First-principles data

crystal & case & theory & remark & soft-mode share of the b-axis lattice permittivity \\
\hline
(111)-oriented SrTiO$_3$/CaHfO$_3$ perovskite superlattice & 3:1 layering, zero stress, R3, pc axes labelled a ≤ b ≤ c & DFT (LDA) & the same calculation in r2SCAN+rVV10 missed its lab check; the cell is polar, so this may be a frozen ferroelectric's response; omits the quantum motion that keeps real SrTiO3 non-polar & 0.30 \\